First-principles data

Au4In3Sn (Pmm2) | r²SCAN | Au 5d orbital occupancy per atom: 9.6 | centre of gravity of the occupied Au 5d states with respect to the Fermi energy: -5.01 eV | In 5s orbital occupancy per atom: 1.4 | centre of gravity of the occupied In 5s states with respect to the Fermi energy: -5.24 eV | In 5p orbital occupancy per atom: 2.0 | centre of gravity of the occupied In 5p states with respect to the Fermi energy: -3.95 eV